[Sn(C10H12N2O8)]2- in aqueous media, roughly trigonal prismatic, singlet, ligand bound by 2 amine N and 4 carboxyl O; ligand, in any protonation state: ethylenediaminetetraacetate by ωB97M-V/SMD//B3LYP-D4 with no outer waters → intrinsic atomic orbital charge on Sn 0.98 e, intrinsic atomic orbital charge on the ethylenediaminetetraacetate ligand -2.97 e
cubic zinc-blende GaN with 12.5% of the cations substituted by Li and 25% by Si, 0 GPa, Ga30Si12Li6N48 quasirandom supercell, single configuration by DFT (r2SCAN) (remark: not checked against measurements) → lattice constant a 4.410 Å
diamond cubic Si (Fd-3m), In on Si's site next to interstitial Cr, charge +1, spin 2, about Cs symmetry, nucleus: Si with 4 Si at 2.32 to 2.42 Å and 1 Cr at 2.52 Å, 2.52 Å from the atom with the most spin, mean of 2 alike by hybrid DFT (HSE06) (remark: the isotropic part lacks core polarization) → isotropic ²⁹Si hyperfine coupling a 7.63 MHz, axial ²⁹Si hyperfine coupling b (A∥ = a + 2b) 0.99 MHz
RuO2(110)-supported Ag_2 cluster (bare support), before reaction with the surface by RPBE (remark: the same calculation in r2SCAN+rVV10 missed its lab check; the slab's magnetism may be an artefact) → energy of the heaped or upright form less the flat-lying form 0.82 eV
amorphous Al2O3 on amorphous SiO2, Al atom (bonded to 4 O at 1.76 to 1.81 Å; 2.6 Å from the defect's centre; 3.3 Å into the amorphous Al2O3 from the interface) at an O vacancy (charge +2; 5.2 Å into the amorphous Al2O3 from the interface) in a stack by r2SCAN ΔSCF on HSE06 geometries (remark: atoms' shifts narrowly missed their lab check; one small model of the interface; includes a wider rearrangement of the stack; the frozen core made Al's shifts 12% off in test molecules) → core-level Al 2p binding-energy shift (relative to the same atom without the defect) 0.46 eV
amorphous gallium zinc oxide with an atomic Ga:Zn ratio of 1:5, O atom (bonded to 1 Ga and 2 Zn; 3.41 Å from the defect) at interstitial H (charge +1; as a hydroxyl; nearest metals Zn at 2.5 Å, Zn at 2.5 Å, Zn at 2.6 Å, Zn at 2.8 Å and Zn at 2.9 Å) by HSE06 on r2SCAN geometries (remark: such values missed their lab check; a learned potential made the glass; includes a lasting rearrangement of the glass) → quadrupole coupling C_Q of ¹⁷O 4.16 MHz
am-Ga2O3, Ga atom (with a share of the trapped electrons; neighbours O at 1.85, 1.88 and 1.92 Å; nearest metal Ga at 2.42 Å; 2.95 Å from the defect) at interstitial H (charge -1; as a hydroxyl; nearest metals Ga at 2.4 Å, Ga at 2.5 Å, Ga at 2.8 Å, Ga at 3.0 Å and Ga at 3.0 Å) by DFT (r2SCAN) (remark: not checked against measurements; a learned potential made the glass; metals trap two of the electrons; includes a lasting rearrangement of the glass; without the cell's charged background, about 0.2 eV higher per unit of positive charge; with the core hole its sign may differ) → initial-state Ga 1s binding-energy shift (relative to its element's mean in the defect-free film) 0.35 eV, initial-state Ga 1s binding-energy shift (relative to the same atom without the defect) 0.20 eV
cubic BN (F-43m) with O/(O+N) = 3.12% (2.7×10²¹ cm⁻³), periodic neutral impurities, r2SCAN lattice of the undoped host, spin-orbit coupling neglected by HSE06 on r2SCAN geometries (remark: this method missed its lab check) → calculated change in the band gap on doping (between the host-like band edges) -0.093 eV